Computed values

| crystal | system | method | TS distance between the P and Ga atoms that become bonded [Å] | TS distance between the H and As atoms that become bonded [Å] | TS bond length of the P–H bond that is cleaved [Å] | lower bound on the imaginary vibrational wavenumber of the transition state [cm⁻¹] |
|---|---|---|---|---|---|---|
| clean GaAs(001)-β2(2×4) | reaction PH3(g) → PH2* + H* (dissociative adsorption; PH2 goes to the Ga atom and H to the As atom) at a threefold atom at the trench's edge and the dimer atom that it bears (bare Ga and bare As), 2.55 nm² cell | r2SCAN+rVV10 | 2.37 | 1.82 | 1.73 | 881 |